First-principles data

NbN (Fm-3m), [111] tensile test at a constant confining pressure of 4 GPa, other stresses relaxed, stress and strain measured from the hydrostatically compressed state by r²SCAN (remark: in r2SCAN the structure is unstable, or nearly so, even before it's strained) → Nb-N bond length (most elongated bond of this type) under a tensile strain of 12.5% 2.227 angstrom, Nb-N bond length (most elongated bond of this type) under a tensile strain of 15% 2.237 angstrom, Nb-N bond length (most elongated bond of this type) under a tensile strain of 17.5% 2.250 angstrom, Nb-N bond length (most elongated bond of this type) under a tensile strain of 20% 2.264 angstrom, Nb-N bond length (most elongated bond of this type) under a tensile strain of 22.5% 2.279 angstrom, Nb-N bond length (most elongated bond of this type) under a tensile strain of 25% 2.296 angstrom